HSE06 predicts that Fe2O8OsSc (space group Cmmm) has a computed min. direct gap of 1.42 eV. r²SCAN+U predicts that InMn2O6Sc (space group R3) has a computed min. direct gap of 0.89 eV. HSE06 gives CeCsO7Ta2 (space group P4/mmm) a computed min. direct gap of 2.81 eV. HSE06 gives Sr4Ni3O9 (space group P321) a computed min. direct gap of 2.85 eV. HSE06 predicts that K2MgSi4O10 (space group P-1) has a computed min. direct gap of 6.21 eV and a computed E_g^SOC of 6.16 eV. r²SCAN+rVV10 gives Cl6IPu (space group C2/m) a computed min. direct gap of 0.17 eV and a computed E_g^SOC of 0.14 eV. r²SCAN+rVV10 gives C16H13NO5S2Se (space group P21) a computed min. direct gap of 3.07 eV. r²SCAN+rVV10 gives Ra2US4 (space group Pbam) a computed min. direct gap of 0.87 eV and a computed E_g^SOC of 0.52 eV.